Calculated properties

Compound; Space group; Method; Result
GaAu6Cu2; P42/mnm, no. 136; r²SCAN; "copper electric field gradient (Vzz) -0.72 ×10²¹ V/m²; (Vxx − Vyy)/Vzz at the Cu site 0.12; Cu NQCC (absolute value) 3.83 MHz; maximum copper nuclear quadrupole resonance (NQR) frequency 1.92 MHz; gallium electric field gradient (Vzz) 2.77 ×10²¹ V/m²; (Vxx − Vyy)/Vzz at the Ga site 0.08"
Zn2In2Sn; P2/m; r²SCAN; "zinc electric field gradient (Vzz) 4.28 ×10²¹ V/m²; (Vxx − Vyy)/Vzz at the Zn site 0.31; Zn NQCC (absolute value) 12.6 MHz; maximum zinc nuclear quadrupole resonance (NQR) frequency 3.72 MHz; indium electric field gradient (Vzz) -1.05 ×10²¹ V/m²; (Vxx − Vyy)/Vzz at the In site 0.25"
SbO2H5F6; P-1, no. 2; r2SCAN+rVV10; "antimony electric field gradient (Vzz) 2.06 ×10²¹ V/m²; (Vxx − Vyy)/Vzz at the Sb site 0.55; Sb NQCC (absolute value) 27.0 MHz; maximum antimony nuclear quadrupole resonance (NQR) frequency 7.70 MHz"
ZnSbAsO6; P-31c, no. 163; r²SCAN; "oxygen electric field gradient (Vzz) -12.6 ×10²¹ V/m²; (Vxx − Vyy)/Vzz at the O site 0.48; O NQCC (absolute value) 7.82 MHz; maximum oxygen nuclear quadrupole resonance (NQR) frequency 2.25 MHz"
Mn3P2O8; P21/c, no. 14; r2SCAN+U; "phosphorus electric field gradient (Vzz) 0.67 ×10²¹ V/m²; (Vxx − Vyy)/Vzz at the P site 0.77"
ZnAgMn; P4/nmm, no. 129; r²SCAN; "zinc electric field gradient (Vzz) -0.24 ×10²¹ V/m²; (Vxx − Vyy)/Vzz at the Zn site 0.00; Zn NQCC (absolute value) 0.722 MHz; maximum zinc nuclear quadrupole resonance (NQR) frequency 0.217 MHz"
LiB6C; Amm2, no. 38; r²SCAN; "lithium electric field gradient (Vzz) -0.105 ×10²¹ V/m²; (Vxx − Vyy)/Vzz at the Li site 0.82; Li NQCC (absolute value) 0.101 MHz; maximum lithium nuclear quadrupole resonance (NQR) frequency 0.056 MHz; carbon electric field gradient (Vzz) 4.33 ×10²¹ V/m²; (Vxx − Vyy)/Vzz at the C site 0.10"
SnTi3H; Pm-3m, no. 221; r²SCAN; "titanium electric field gradient (Vzz) -3.79 ×10²¹ V/m²; (Vxx − Vyy)/Vzz at the Ti site 0.05; Ti NQCC (absolute value) 22.7 MHz; maximum titanium nuclear quadrupole resonance (NQR) frequency 4.85 MHz; tin electric field gradient (Vzz) 0.78 ×10²¹ V/m²; (Vxx − Vyy)/Vzz at the Sn site 0.00"
Pd6MgCa5; Immm, no. 71; r²SCAN; "magnesium electric field gradient (Vzz) -0.26 ×10²¹ V/m²; (Vxx − Vyy)/Vzz at the Mg site 0.41; Mg NQCC (absolute value) 1.25 MHz; maximum magnesium nuclear quadrupole resonance (NQR) frequency 0.364 MHz"
Au3YCa2; Cmmm, no. 65; r²SCAN; "calcium electric field gradient (Vzz) 0.46 ×10²¹ V/m²; (Vxx − Vyy)/Vzz at the Ca site 0.54; Ca NQCC (absolute value) 0.456 MHz; maximum calcium nuclear quadrupole resonance (NQR) frequency 0.095 MHz; yttrium electric field gradient (Vzz) -1.76 ×10²¹ V/m²; (Vxx − Vyy)/Vzz at the Y site 0.38"
Zn2CuY2; C2/m, no. 12; r²SCAN; "copper electric field gradient (Vzz) 4.54 ×10²¹ V/m²; (Vxx − Vyy)/Vzz at the Cu site 0.52; Cu NQCC (absolute value) 24.2 MHz; maximum copper nuclear quadrupole resonance (NQR) frequency 12.6 MHz"
InCr3Se3; P63/m; r²SCAN; "indium electric field gradient (Vzz) 2.50 ×10²¹ V/m²; (Vxx − Vyy)/Vzz at the In site 0.07; In NQCC (absolute value) 46.8 MHz; maximum indium nuclear quadrupole resonance (NQR) frequency 7.79 MHz; chromium electric field gradient (Vzz) -2.59 ×10²¹ V/m²; (Vxx − Vyy)/Vzz at the Cr site 0.80"
CoFeMg2Ge2; Ibam, no. 72; r²SCAN; "magnesium electric field gradient (Vzz) -1.03 ×10²¹ V/m²; (Vxx − Vyy)/Vzz at the Mg site 0.30; Mg NQCC (absolute value) 4.96 MHz; maximum magnesium nuclear quadrupole resonance (NQR) frequency 1.46 MHz; iron electric field gradient (Vzz) -1.60 ×10²¹ V/m²; (Vxx − Vyy)/Vzz at the Fe site 0.57"
C30H24CdN4O8; P-1, no. 2; r2SCAN+rVV10; "cadmium electric field gradient (Vzz) -7.73 ×10²¹ V/m²; (Vxx − Vyy)/Vzz at the Cd site 0.73"
ZnAl14Si; Amm2; r²SCAN; "zinc electric field gradient (Vzz) 1.43 ×10²¹ V/m²; (Vxx − Vyy)/Vzz at the Zn site 0.55; Zn NQCC (absolute value) 4.22 MHz; maximum zinc nuclear quadrupole resonance (NQR) frequency 1.20 MHz; silicon electric field gradient (Vzz) 0.76 ×10²¹ V/m²; (Vxx − Vyy)/Vzz at the Si site 0.11"
PuPtH6; R-3m; r²SCAN; "hydrogen electric field gradient (Vzz) 1.04 ×10²¹ V/m²; (Vxx − Vyy)/Vzz at the H site 0.27; H NQCC (absolute value) 0.072 MHz; maximum hydrogen nuclear quadrupole resonance (NQR) frequency 0.059 MHz"